At the r2SCAN with HSE06's shift level, amorphous Ge46As5Sb19Te30 (at.%) (remark: a learned potential made the glass) shows a RI at 1550 nm of 4.995.
According to r2SCAN with HSE06's shift, amorphous As5Te59Se36 (at.%) (remark: a learned potential made the glass) has a RI at 1550 nm of 4.356.
According to r2SCAN with HSE06's shift, amorphous Ge27Te28S45 (at.%) (remark: a learned potential made the glass) has a RI at 1550 nm of 2.611.
At the r2SCAN with HSE06's shift level, amorphous Ge25Te27Se48 (at.%) (remark: a learned potential made the glass) shows a RI at 1550 nm of 2.830.
According to r2SCAN with HSE06's shift, amorphous Sb28Te44Se28 (at.%) (remark: a learned potential made the glass) has a RI at 1550 nm of 4.662.
According to r2SCAN with HSE06's shift, amorphous Ge27Ag15S58 (remark: a learned potential made the glass) has a RI at 1550 nm of 2.443.
At the r2SCAN with HSE06's shift level, amorphous Sb60S21Te19 (remark: a learned potential made the glass) shows a RI at 1550 nm of 4.961.
According to r2SCAN with HSE06's shift, amorphous Sb50Si20Te30 (remark: a learned potential made the glass) has a RI at 1550 nm of 5.245.